r²SCAN+rVV10 and r²SCAN gives ZnIn2Se4 [I-4] a max. longitudinal piezo coefficient e of 0.25 C m⁻², a maximum longitudinal piezoelectric coefficient d_33* of 4.4 pC/N, a highest shear-mode piezoelectric charge coefficient of 8.6 pC/N, a magnitude of the hydrostatic piezoelectric coefficient d_h of 0.0 pC/N, a piezoelectric voltage constant g_33 maximized over crystal orientation of 48.1 mV m/N and a highest thickness coupling coefficient k_t² of 0.9 %.
r²SCAN+rVV10 and r²SCAN predicts that Re2O13S2 [Pba2, #32] has a max. longitudinal piezo coefficient e of 0.22 C m⁻², a maximum longitudinal piezoelectric coefficient d_33* of 10.6 pC/N, a highest shear-mode piezoelectric charge coefficient of 9.9 pC/N, a magnitude of the hydrostatic piezoelectric coefficient d_h of 6.9 pC/N, a piezoelectric voltage constant g_33 maximized over crystal orientation of 303 mV m/N and a highest thickness coupling coefficient k_t² of 5.6 %.
r²SCAN+rVV10 and r²SCAN gives CdS [P63mc, #186] a max. longitudinal piezo coefficient e of 0.43 C m⁻², a maximum longitudinal piezoelectric coefficient d_33* of 9.0 pC/N, a highest shear-mode piezoelectric charge coefficient of 14.9 pC/N, a magnitude of the hydrostatic piezoelectric coefficient d_h of 0.1 pC/N, a piezoelectric voltage constant g_33 maximized over crystal orientation of 106 mV m/N and a highest thickness coupling coefficient k_t² of 2.4 %.
r2SCAN gives o-P2O5 a max. longitudinal piezo coefficient e of 0.40 C m⁻², a maximum longitudinal piezoelectric coefficient d_33* of 17.2 pC/N, a highest shear-mode piezoelectric charge coefficient of 36.4 pC/N, a magnitude of the hydrostatic piezoelectric coefficient d_h of 9.7 pC/N, a piezoelectric voltage constant g_33 maximized over crystal orientation of 380 mV m/N and a highest thickness coupling coefficient k_t² of 9.5 %.
r²SCAN+U and HSE06 gives SnVO4 [I41md] a max. longitudinal piezo coefficient e of 1.65 C m⁻², a maximum longitudinal piezoelectric coefficient d_33* of 7.7 pC/N, a highest shear-mode piezoelectric charge coefficient of 20.4 pC/N, a magnitude of the hydrostatic piezoelectric coefficient d_h of 1.2 pC/N, a piezoelectric voltage constant g_33 maximized over crystal orientation of 16.1 mV m/N and a highest thickness coupling coefficient k_t² of 1.3 %.
r²SCAN+rVV10 and r²SCAN gives AlGaCu2Te4 [I-4, #82] a max. longitudinal piezo coefficient e of 0.07 C m⁻², a maximum longitudinal piezoelectric coefficient d_33* of 1.0 pC/N, a highest shear-mode piezoelectric charge coefficient of 1.8 pC/N, a magnitude of the hydrostatic piezoelectric coefficient d_h of 0.0 pC/N, a piezoelectric voltage constant g_33 maximized over crystal orientation of 9.3 mV m/N and a highest thickness coupling coefficient k_t² of 0.0 %.
r²SCAN+rVV10 and r²SCAN gives MgSb2F12 [C2, #5] a max. longitudinal piezo coefficient e of 0.06 C m⁻², a maximum longitudinal piezoelectric coefficient d_33* of 1.4 pC/N, a highest shear-mode piezoelectric charge coefficient of 4.2 pC/N, a magnitude of the hydrostatic piezoelectric coefficient d_h of 0.1 pC/N, a piezoelectric voltage constant g_33 maximized over crystal orientation of 34.7 mV m/N and a highest thickness coupling coefficient k_t² of 0.1 %.
r²SCAN+rVV10 and r²SCAN gives CdMgSe2 [P-4m2, #115] a max. longitudinal piezo coefficient e of 0.27 C m⁻², a maximum longitudinal piezoelectric coefficient d_33* of 5.8 pC/N, a highest shear-mode piezoelectric charge coefficient of 10.7 pC/N, a magnitude of the hydrostatic piezoelectric coefficient d_h of 0.0 pC/N, a piezoelectric voltage constant g_33 maximized over crystal orientation of 79.7 mV m/N and a highest thickness coupling coefficient k_t² of 1.2 %.